DFT results

formula, case, theory, remark, result
amorphous In-Ga-Zn oxide (In:Ga:Zn = 2:1:3), "O atom (bonded to 1 Ga and 3 Zn at 1.86 to 2.08 Å), defect-free, quenched sample 1", r2SCAN with semicore states, such values missed their lab check; a learned potential made the glass, quadrupole coupling C_Q of ¹⁷O 2.52 MHz
"InGaZnO4 (amorphous, low density, 4.75 g/cm³)", "O atom (bonded to 1 In, 1 Ga and 1 Zn; 3.38 Å from the defect) at interstitial H (charge +1; as a hydroxyl; nearest metals Ga at 2.4 Å, In at 2.6 Å, Zn at 2.8 Å, Ga at 3.2 Å and Zn at 3.3 Å)", r2SCAN meta-GGA, such values missed their lab check; a learned potential made the glass, quadrupole coupling C_Q of ¹⁷O 5.23 MHz; field-gradient asymmetry η 0.27